Calculated properties

Crystal & Space group & System & Functional & Remark & Result \\
\hline
wurtzite gallium nitride & - & point defect Ir$_{Ga}$, charge +2, atom: Ir with 4 N at 1.93 to 1.98 Å, part of the defect & PBEsol ΔSCF on r2SCAN geometries & such values missed their lab check, which had only other elements; the frozen core may make Ir's shifts too large & Ir 4f core-level shift with respect to the iridium interstitial in the +1 charge state 2.55 eV \\
a-In-Zn-O (cation ratio In:Zn = 1:2) & - & O atom (neighbours Zn at 1.84 Å (which has 3 O), Zn at 1.89 Å (4 O), In at 2.02 Å (5 O); 3.56 Å from the defect) at an O vacancy (charge 0; the missing O was bonded to 1 In and 3 Zn; nearest metals Zn at 1.7 Å, In at 2.4 Å, Zn at 2.4 Å, Zn at 2.7 Å and Zn at 3.0 Å), 1 eV broadening, energy scale calibrated to ZnO's measured peak & r2SCAN with a full core hole & not checked against measurements; a learned potential made the glass & peak absorption cross section at the oxygen K edge (1st peak out of 3) 0.68 Mb; σ$_{abs}$ at O K-edge peak 2 of 3 1.06 Mb; photoabsorption cross-section σ at the 3rd of 3 O K-edge peaks 0.54 Mb \\
short-circuited MoN(0001)/ZrO$_{2}$(001)/MoN(0001) capacitor with a polar Pca2_1 film and N-terminated electrodes & - & 8 cation planes thick, NiAs-type MoN strained to fit the film, abrupt single-domain model, polarization counted from cubic fluorite & LDA on r2SCAN+rVV10 geometries & not checked against measurements; the electrode is strained by up to 7.6%; an electrode reconstructed & normal component of the electric field within the film (negative if directed against the polarisation) 9.4 MV/cm \\
Al(111) surface, no adsorbates or surface termination groups & - & reaction WF6 → WF5* + F* (dissociative adsorption), 1.10 nm² cell & r2SCAN+rVV10 & not checked against measurements & precursor-state adsorption energy before reaction (negative = bound) -1.60 eV; reaction energy ΔE, separated reactants → product -1.59 eV \\
amorphous In-Ga-Zn oxide (In:Ga:Zn = 2:1:2) & - & In atom (bonded to 4 O and 1 H; to 4 O without the defect; 2.07 Å from the defect) at interstitial H (charge -1; as H on metal; nearest metals Zn at 1.6 Å, In at 2.1 Å, In at 2.6 Å, In at 3.0 Å and In at 3.4 Å) & HSE06 on r2SCAN geometries & such values missed their lab check, which had only other elements; a learned potential made the glass; usually not the lowest form at this charge; the sign means little, as η is near 1 & ¹¹⁵In C_Q 185 MHz \\
clean GaAs(001)-c(4×4)α & - & reaction GaCl(g) → GaCl* (adsorption of a growth species), 1.28 nm² cell & RPBE//r2SCAN+rVV10 & not checked against measurements; a bond of the slab itself opens & energy of adsorption (negative when energetically favourable) -0.59 eV \\
freestanding rutile-type SnO$_{2}$ (P42/mnm) nanosheet with (110) faces and a thickness of 6 cation layers & - & 2×1 cell, bare, doped with 2 N for O and 1 O vacancy per 43 Å² cell, dopants in the outermost cation layer & r2SCAN+rVV10 & not checked against measurements; the k-mesh can miss a band edge & IE (dopant-side face) 6.54 eV; far-side ionization potential (IP) 7.03 eV; E$_{EA}$ at the dopant-side face 5.97 eV; surface electron affinity on the side of the slab furthest from the dopant atoms 6.46 eV; calculated bandgap energy (counting any surface states) 0.57 eV \\
ClF$_{3}$ adsorbed on aminated monoclinic HfO$_{2}$(001), with 3.8 bridging NH$_{2}$ and 3.8 bridging OH per nm² & - & coverage 0.95 per nm², reacted: split into FCl (unbound) and 2 × F (on Hf), 2 Cl-F bonds opened & HSE06-D3//r2SCAN+rVV10 & not checked against measurements; the surface is metastable, as it has a lower form; other products may be lower & E$_{ads}$ for reactive adsorption from the gas phase (negative if exothermic) -3.77 eV \\
the transition state of the gas-phase ligand exchange WH2Cp2 + Al(C2H5)3 → WH(C2H5)Cp2 + AlH(C2H5)2 & - & singlet path & ωB97X-D3(BJ) & - & imaginary frequency ν‡ (absolute value) 497 1/cm; W–Al bond length (additional bond between the reactants) 3.20 Å; Mayer bond order (MBO) of the additional W–Al bond linking the reactants 0.26; sum of Hirshfeld charges on the atoms of the first reactant 0.38 e \\
interstitial O near the Si(001)/SiO$_{2}$ interface & - & 7.0 Å into the Si from interface 1, bonded to 2 Si at charge 0, Fermi level at the VBM of Si, against O2 molecules & r²SCAN & one site in one model; not checked against measurements & formation energy of the defect with charge q = 0 -2.87 eV \\
the reaction CH3* → CH2* + H* on Ir(211) precovered with 8.2 CH3 per nm² & - & 1.09 nm² cell & r2SCAN+rVV10//rev-vdW-DF2 & not checked against measurements; the layer rearranges into a higher form than its reference, and a lower one may exist & reaction energy at infinite separation of the adsorbed species -0.27 eV \\
gas-phase abstraction from RuCl4 by CH3 to form RuCl3 and CH3Cl & - & - & PBE0-D3(BJ)//ωB97X-D3(BJ) & the same calculation in ωB97M-V missed its lab check on activation energies; a ground state's spin is unsure & enthalpy of the doublet transition state relative to the separated reactants at 298 K -41.7 kJ/mol \\
hexagonal lanthanum oxide & - & vanadium substitutional on La, net spin 2 μB at charge 0 and 3 μB at charge -1 & HSE06 & one vibration describes it poorly; the host also self-traps holes; from an extrapolated curve; such barriers missed their lab check, and real ones can be far lower & Marcus hole-capture barrier, q = -1 0.81 eV \\
Mg_1 on Rh(100) & - & - & RPBE & the same calculation in r2SCAN+rVV10 missed its lab check on metal adatoms & E$_{ad}$, free-atom reference (negative for exothermic adsorption) -2.500 eV \\
the aqueous cleavage of the Si-O bond of Si(OH)F2-OSiH3 (a cluster model of SiO2) by HF & - & no further explicit waters, etchant at 1 mol/L, associative path & DLPNO-CCSD(T)/CBS//B3LYP-D4 plus ωB97M-V/SMD solvation & this method missed its lab check; the change with temperature is unreliable & log10 of the Eyring rate constant per bond (s⁻¹) at 80 °C and 1 M etchant -4.0 \\
TiO$_{2}$(110) (rutile, chlorinated, terminal Cl: 2.6 nm⁻², bridging Cl: 2.6 nm⁻²) & - & etch step *TiCl2 + *O + HF(g) + HF(g) → *TiCl2-F + *O-H + HF(g), where F is shared with Ti (HF splitting its H-F bond over TiCl2 and O, with a second HF as the proton's relay), at a site where one Ti atom starts bonded to O at 1.83, O at 1.84, O at 1.96, O at 2.01, Cl at 2.47, Cl at 2.50 Å, 1.15 nm² cell & r2SCAN+rVV10 & not checked against measurements; includes the strain of a crowded layer; sensitive to the slab's thickness & ΔE$_{co}$-ads of the two molecules prior to reaction (negative means binding) -1.98 eV \\
cubic gallium phosphide & - & point defect C$_{i}$, in the lowest form on its migration path & r²SCAN & not checked against measurements & lowest eigenvalue of the elastic dipole tensor in charge state +2, with the Fermi level at the VBM (positive for lattice expansion) -0.7 eV; second-largest principal value of the elastic dipole tensor P$_{ij}$ at q = +2 with the Fermi level at the valence band edge (positive sign for expansion) 7.5 eV; maximum eigenvalue of the elastic dipole tensor P$_{ij}$ for q = +2 and E$_{F}$ = E$_{VBM}$ (positive = expansive) 18.4 eV \\
bare monoclinic ZrO2(001) & - & ordered monolayer of the amine C10H6F17N (R-NH2 → RNH2*, R = 1H,1H,2H,2H-perfluorodecyl), 1.86 molecules per nm², 1 per cell & rev-vdW-DF2 & not checked against measurements; the surface may rebuild to a lower form & SAM formation energy per molecule vs the unfunctionalized surface and gas-phase precursor (negative if exothermic) -2.01 eV; area-normalised energy of reaction between the uncoated substrate and the vapour (negative when exothermic) -3.7 eV/nm² \\
abstraction Ta(CH$_{3}$)$_{3}$Cl$_{2}$(g) + F(g) → Ta(CH$_{2}$)(CH$_{3}$)$_{2}$Cl$_{2}$(g) + HF(g) & - & - & ωB97X-D3(BJ) & - & q$_{Hirshfeld}$(Ta) in product 1 0.65 e; length of the newly formed F–H bond in the second product 0.93 Å; F-H Mayer BO (bond formed, product 2) 0.97; Hirshfeld charge of the fluorine atom in the second product -0.22 e \\
α-AlF$_{3}$(11$\bar{2}$0) & - & reaction Al* + 3 F* + 2 HI(g) → Al vacancy + AlFI2(g) + 2 HF(g) at a top Al atom (originally bonded to 5 F), 1.39 nm² cell & r2SCAN+rVV10 & this method missed its lab check on which materials etch & energy of the overall reaction per atom removed 4.92 eV \\
MgO & Fm-3m & Ti on Mg's site next to a vacancy of Mg, charge -2, spin 1, about C2v symmetry, nucleus: O with 5 Mg at 1.98 to 2.05 Å, 3.65 Å from the atom with the most spin, mean of 2 alike & HSE06 & - & ¹⁷O principal hyperfine coupling constant (smallest in magnitude) 0.18 MHz; ¹⁷O HFC principal value A$_{ii}$ (second largest in magnitude) 0.18 MHz; largest-magnitude principal value of the ¹⁷O hyperfine tensor -0.52 MHz; core-polarisation term of the isotropic ¹⁷O HFCC 0.03 MHz \\
Ga3AlP4 & P-43m & interstitial Ar, an ordered alloy & r2SCAN with HSE06 band edges & the carriers may be the host's own; a lower state may be missing & 0–0 transition energy for electron capture starting from charge state +2 1.39 eV; lattice reorganization energy λ (e⁻ capture, initial q = +2) 0.75 eV; ⟨ħω⟩ (e⁻ capture, initial q = +2) 17 meV; lower bound to the Huang-Rhys S factor for electron capture at a centre in charge state +2 43.8; classical energy barrier to non-radiative electron capture by the defect in charge state +2 0.14 eV; photoluminescence linewidth at 300 K for recombination of a conduction-band electron with the defect in charge state +2 0.47 eV \\
polar Pca2_1 Hf$_{0.5}$Zr$_{0.5}$O$_{2}$(001) slab between the (110) faces of two tungsten electrodes shorted together & - & 8 cation planes thick, ordered alloy, bcc W strained to fit the film, abrupt single-domain model, polarization counted from cubic fluorite, with Ti in place of the metal of the electrode's first plane at its top interface & spin-polarized r2SCAN+rVV10 on geometries relaxed without spin & not checked against measurements & energy difference between polarization states (up minus down) 0.90 J m-2 \\
glassy La$_{2}$Hf$_{2}$O$_{7}$ & - & reaction La-O + NH3 → La-NH2 + H-O of one molecule with one La-O bond, at one 2.57 Å bond picked as typical, with the attacked La bonded to 6 O, and the leaving O to 4 La at angles of 97°, 98° and 146° to the bond & PBE0-D3(BJ) on r2SCAN+rVV10 geometries & a learned potential made the glass & calculated band gap at Γ of the host cell before the molecule is added 5.87 eV \\
zinc-blende indium phosphide & - & V$_{P}$–S$_{P}$ complex, charge +1, spin 1/2, about C1 symmetry, nucleus: S with 3 In at 2.58 to 2.61 Å, part of the defect, 6.27 Å from the atom with the most spin & r2SCAN on HSE06 geometries & this charge is never the stable one & ³³S NQCC 7.60 MHz; site spin magnetisation (Voronoi-cell integration) 0.020 electrons \\
bond scission in adsorbed SiHI$_{2}$ yielding SiI$_{2}$* + H* on the Si/Ti-terminated (131) plane of the C54 polymorph of TiSi$_{2}$ (Miller indices for a < b < c) & - & - & harmonic transition-state theory on rev-vdW-DF2 & this method missed its lab check on barriers; a lower path, on which other bonds change too, may exist & lg(k$_{fwd}$/s⁻¹) at 200 °C 1.7; lg(k$_{fwd}$/s⁻¹) at 300 °C 3.8; lg(k$_{fwd}$/s⁻¹) at 400 °C 5.3; lg(k$_{rev}$/s⁻¹) at 300 °C, site-normalised, unit coverages 8.1 \\
4-atom Ru cluster adsorbed on Si(111) whose top Si atoms each carry one CH$_{3}$ & - & unreacted with the surface & rev-vdW-DF2 & the same calculation in r2SCAN+rVV10 missed its lab check; may include a change of the surface itself; an atom lies within the surface; the lowest form lies wholly beneath the top layer; the two forms lie at unlike depths, so it's no preference of shape; the flat form isn't level & total energy difference, heaped or upright configuration minus flat-lying configuration 11.05 eV \\
dimolybdenum carbide & #60 & point defect Cl$_{i}$, most stable site, Cl next to 6 Mo and 3 C, host C displaced off the lattice sites, Cl taken from Cl2 gas & PBEsol on rescaled r2SCAN geometries & not checked against measurements; the lowest interstitial has a host atom off its site, which may take a high barrier to reach; in the undisturbed crystal it would dissolve less, bind to vacancies more strongly and perhaps move faster & solution energy without ZPE correction 4.74 eV; E$_{sol}$ incl. r2SCAN ZPE 4.79 eV \\
α-quartz silica & #154 & Zr$_{Si}$–S$_{O}$ complex, net spin 1 μB at charge +3 and 0 μB at charge +2, in a metastable form at charge +2 & HISS & it has rearranged away from the named sites; an unsure charge correction; such values missed their lab check & vertical emission energy for radiative electron capture at charge state +3 5.70 eV; E$_{abs}$ for hole photoemission to the valence band from q = +3 (vertical) 3.27 eV \\
wurtzite zinc oxide & - & Na$_{Zn}$–Ag$_{Zn}$ complex, charge 0, spin 1, about Cs symmetry, nucleus: Ag with 4 O at 2.06 to 2.13 Å, part of the defect and with the most spin & r2SCAN on HSE06 geometries & transition-metal guests' couplings missed their lab check; the orbital term is left out, and may be large & isotropic hyperfine coupling constant of ¹⁰⁷Ag 60.6 MHz; anisotropic ¹⁰⁷Ag hyperfine constant b (A$_{∥}$ = a + 2b) 5.73 MHz \\
substitutional Mo at the Co site 3.8 Å below the Co/Si-terminated CoSi$_{2}$(110) surface & - & - & BEEF-vdW on rescaled rev-vdW-DF2 geometries & the same calculation in rev-vdW-DF2 missed its lab check on pure metals; metastable, as the impurity lies lower away from the site & Mo-on-Co substitutional formation energy E$_{form}$ with chemical potentials from the elemental solids (Co ferromagnetic) 1.93 eV \\
a-In–Ga–Zn–O with cation ratio In:Ga:Zn = 3:1:1 & - & Zn atom (bonded to 4 O; 3.75 Å from the defect) at interstitial H (charge -1; as a hydroxyl; nearest metals In at 2.3 Å, Zn at 2.3 Å, Zn at 2.6 Å, In at 2.7 Å and In at 2.8 Å) & HSE06 on r2SCAN geometries & such values missed their lab check; a learned potential made the glass; it may ionize in a larger cell; metals trap two of the electrons, and in HSE06 such forms are almost never as stable as charge +1 & ⁶⁷Zn NQCC (C_Q) -18.6 MHz \\